Calculated properties

PET-MAD-S 1.6 (machine-learned potential) predicts that Ca₂AuZn₃ in No. 166 has an energy of formation of -0.43 eV/atom.